compound; symmetry; system; method; remark; result
In2Mn2O7; Fd-3m; non-spin-polarized; LDA+U; -; calculated energy gap 0.00 eV
SnPb3O4; I4mm; under biaxial strain of -1.2% in the (001) plane; rev-vdW-DF2; -; "length of lattice vector a 5.560 angstrom; c-axis length 10.18 angstrom; ρ 8.488 g/cc; mean distance to the closest neighbouring atom 2.255 angstrom; smallest first-neighbour distance of oxygen 2.205 angstrom; maximum first-shell bond length around oxygen 2.341 angstrom"
perovskite-type RbNbO3; Amm2; -; GGA-PBEsol; without LO-TO splitting; highest Γ-point phonon frequency 593 cm-1
La3C2I; P-3m1; -; PW91; -; calculated energy gap 0.00 eV